r2SCAN+rVV10 gives LiNiN (space group Pmma) a magnetic moment per atom of 0.00 μB per atom. GGA-PBEsol predicts that RhSbTa (space group #62) has a magnetic moment per atom of 0.00 μB per atom. r2SCAN+rVV10 predicts that ordered CsI$_{0.5}$Cl$_{0.5}$ (space group #139) has a magnetic moment per atom of 0.00 μB per atom. r²SCAN gives C15 LaPt2 (space group Fd-3m) a magnetic moment per atom of 0.00 μB per atom. r²SCAN predicts that LiPb2F5 (space group C2/m) has a magnetic moment per atom of 0.00 μB per atom. r²SCAN predicts that HfLu$_2$O$_5$ (space group #44) has a magnetic moment per atom of 0.00 μB per atom. r2SCAN+rVV10 predicts that ThCoSi (space group P4/nmm) has a magnetic moment per atom of 0.41 μB per atom. r²SCAN predicts that lutetium oxychloride (LuOCl) (space group #129) has a magnetic moment per atom of 0.00 μB per atom. r2SCAN+rVV10 gives F$_6$NbO$_2$V (space group #38) a magnetic moment per atom of 0.00 μB per atom. r²SCAN gives Nd2NiIrC4 (space group Pmm2) (remark: 4f moments left out) a magnetic moment per atom of 0.00 μB per atom. r²SCAN gives AlCoFeSi (space group #216) a magnetic moment per atom of 0.00 μB per atom. r²SCAN predicts that FSSm (space group #129) (remark: 4f moments left out) has a magnetic moment per atom of 0.00 μB per atom. r²SCAN gives As$_4$Cu$_3$Mn$_4$ (space group #111) a magnetic moment per atom of 0.00 μB per atom. HSE06+D3 gives LiPbOBr (space group P4/nmm) a magnetic moment per atom of 0.00 μB per atom. r²SCAN predicts that LaTmSiO5 (space group C2/c) (remark: 4f moments left out) has a magnetic moment per atom of 0.00 μB per atom. r²SCAN predicts that Ge$_3$LaPd (space group #107) has a magnetic moment per atom of 0.00 μB per atom.